Simulation summary

Crystal	Symmetry	Functional	Result
rhombohedral CsLiPb₂Te₃	R3m	r²SCAN	theoretical smallest direct band-gap energy E_g,dir 1.85 eV
CsGaTe2	I-4m2	HSE	theoretical smallest direct band-gap energy E_g,dir 1.32 eV
orthorhombic NaSrSb	Pnma	HSE	theoretical smallest direct band-gap energy E_g,dir 1.75 eV
elpasolite Cs₂NaYF₆	-	HSE	theoretical smallest direct band-gap energy E_g,dir 9.12 eV; ρ_calc 4.31 g/cm³; energy above the lowest-energy combination of other phases -18 meV per atom
LiSrBi	P4/nmm	HSE	theoretical smallest direct band-gap energy E_g,dir 1.18 eV; ρ_calc 5.74 g/cm³; energy above the lowest-energy combination of other phases 12 meV per atom
rhombohedral ordered KBa₀.₅Sr₀.₅As	R3m	HSE	theoretical smallest direct band-gap energy E_g,dir 1.88 eV
AlIBr2	Cm	HSE	theoretical smallest direct band-gap energy E_g,dir 3.61 eV
triclinic Ni₂P₃S	P-1	r²SCAN	theoretical smallest direct band-gap energy E_g,dir 0.51 eV